When the AlGa$_{2}$ScO$_{6}$ (001) surface (C2/c) (5.2 Å thick layer) is calculated with BEEF-vdW, the E$_{vac}$ − E$_{VBM}$ is 7.29 eV.